DFT results

## orthorhombic Al4GaLa2Si in Amm2
HSE06 hybrid DFT results
formation energy: -0.56 eV per atom